DFT results

Ru(0001) with hcp-site O at one-quarter-monolayer coverage in a (2×2) arrangement, band of the antisymmetric C-H stretch of CH3 bonded to C (2 modes per cell) at the reacting site after the step Pt(MeCp)Me3 → Pt(MeCp)Me2* + Me*, cell area 1.0 nm²
functional: PBEsol
remark: not checked against measurements; the product may have lower forms
IR band intensity per simulation cell (electric field along the surface normal): 0.8 km/mol

Ge at the coincidence interface of Mo(110) with N-terminated TiN(111), one solute atom per 0.98 nm², matched at 14:13 surface cells, rotated by 0.8°, TiN strained by 0.2% and -2.7%
functional: RPBE
remark: the same calculation in r2SCAN missed its lab check; an idealized interface, with no sites tried inside the TiN; the fracture surfaces are metastable
solute-induced change in the work of separation per solute atom in the Rice-Wang model, solute on the TiN side after fracture (negative = embrittling): -1.50 eV

non-polar orthorhombic (Pbcn) Hf0.5Zr0.5O2 with Al on 6.25% of the cation sites and H on 3.12% of the anion sites, stress-free, one quasi-random Hf15Zr15Al2O62H2 cell
functional: r2SCAN
remark: not checked against measurements
energy difference from the polar Pca2_1 phase, E − E(Pca2_1): 39.4 meV per formula unit

hexagonal boron nitride, complex of a Mg-on-B substitution and antisite B on the N sublattice, at the measured lattice, charge +3, atom: N with 4 B at 1.55 to 1.57 Å, 1.6 Å from the defect
functional: r2SCAN ΔSCF
remark: such values missed their lab check
N 1s core-level shift relative to the perfect crystal: 4.27 eV
initial-state component of the nitrogen 1s XPS chemical shift, referenced to the defect-free host: 4.43 eV
screening contribution to the N 1s binding-energy shift with respect to the pristine crystal: -0.16 eV

T-phase (P42/nmc) Hf<sub>0.5</sub>Zr<sub>0.5</sub>O<sub>2</sub> (001) film with 2 layers of metal ions and vacuum on both sides, indexed with a = 3.6 Å, b = 3.6 Å, c = 5.2 Å, alternating Hf/Zr layers, coverage of 2 H<sub>2</sub>O per 26 Å² surface cell on each side
functional: HSE06 on r2SCAN+rVV10 geometries
remark: the same calculation in r2SCAN+rVV10 missed its lab check; it may have no barrier to the lower form; the bare film was held to its symmetry; only metastable
total-energy change on adsorption per H<sub>2</sub>O added to the pristine slab (negative if stabilizing): -0.839 eV

non-polar orthorhombic (Pbcn) HfO2 with Ba on 6.25% of the cation sites and compensating vacancies on 3.12% of the O sites, clamped to the polar phase's (111) plane at +2% biaxial strain, in its own lowest orientation, one quasi-random Hf30Ba2O62 cell
functional: r2SCAN+rVV10
cell volume normalised by the number of cation sites: 35.95 Å^3
mean biaxial stress (tension positive): 3.1 GPa

CuAu-type InGaAs<sub>2</sub>, Sb-on-Ga substitution, total magnetic moment 0 μB for q = +2 and 1 μB for q = +1
functional: HSE06
(2+/1+) defect level above the top of the valence band: 0.52 eV
(2+/1+) defect level below the bottom of the conduction band: 0.11 eV

pre-reaction complex of the gas-phase protolysis W(CH<sub>3</sub>)<sub>6</sub> + N<sub>2</sub>H<sub>4</sub> → W(NH<sub>2</sub>NH)(CH<sub>3</sub>)<sub>5</sub> + CH<sub>4</sub>, in the singlet electronic state
functional: ωB97X-D3(BJ)
entropy with respect to the infinitely separated reactants (298 K, 1 bar): -192.7 J/(mol K)
Hirshfeld charge of the first reactant fragment: -0.25 e

β-Ga2O3 [C2/m], Li on Ga's site next to interstitial H, charge 0, spin 1/2, on the Ga site with 4 O at a mean 1.84 Å, about C1 symmetry, nucleus: Ga with 4 O at 1.82 to 1.89 Å, 1.89 Å from the atom with the most spin
functional: HSE06
net spin within the atom's Voronoi cell: -0.006 electrons
s-orbital spin population in the atom's PAW sphere: -0.005 electrons
integrated p spin density inside the atomic PAW sphere: -0.010 electrons
d contribution to the site's PAW-sphere spin magnetisation: 0.005 electrons

first intermediate in the aqueous cleavage of the Si-N bond of Si(NHSiH3)2(NH2)-NH2 (a cluster model of silicon nitride) by OH⁻ with N(CH3)4⁺, 3 further explicit waters, etchant at 1 mol/L, its parts already together, associative path; at this point: adduct
functional: ωB97M-V/SMD//B3LYP-D4
Wiberg bond order between the central Si and the leaving N: 0.59
partial charge on the central Si from IAO population analysis: 1.68 e
charge of the departing N atom in the intrinsic atomic orbital basis: -0.99 e
WBI(Si–O, new bond): 0.46

gas-phase formation of Pt(CH<sub>3</sub>)F<sub>5</sub> and Ga(CH<sub>3</sub>)<sub>2</sub>F from PtF<sub>6</sub> and Ga(CH<sub>3</sub>)<sub>3</sub> via ligand exchange
functional: transition-state theory with Eckart tunneling on ωB97M-V//ωB97X-D3(BJ)
remark: not checked against measurements; in ωB97M-V at 300 °C it's limited by collisions, so only an upper bound; a far lower saddle may exist; overstated, as the saddle lies below the reactants; strong spin-orbit coupling is left out
log10 of the bimolecular rate constant in cm³/(molecule·s) at 100 °C (high-pressure limit): -9.6
log10 of the bimolecular rate constant in cm³/(molecule·s) at 200 °C (high-pressure limit): -9.6
log10 of the bimolecular rate constant in cm³/(molecule·s) at 300 °C (high-pressure limit): -9.5
log10 of the bimolecular rate constant in cm³/(molecule·s) at 400 °C (high-pressure limit): -9.5

a-InGaZnO (In:Ga:Zn = 1:2:1), O atom (bonded to 2 In and 1 Ga; 3.83 Å from the defect) at interstitial H (charge -1; as a hydroxyl; nearest metals Ga at 2.3 Å, Ga at 2.3 Å, Zn at 2.8 Å, Zn at 3.0 Å and In at 3.0 Å)
functional: r2SCAN
remark: not checked against measurements; a learned potential made the glass; metals trap two of the electrons, and in HSE06 such forms are almost never as stable as charge +1; includes a lasting rearrangement of the glass; without the cell's charged background, about 0.2 eV higher per unit of positive charge; with the core hole its sign may differ
initial-state O 1s core-level binding energy shift relative to the O average in the defect-free film: 0.27 eV
initial-state contribution to the O 1s binding energy shift, referenced to the same atom with no defect present: 0.07 eV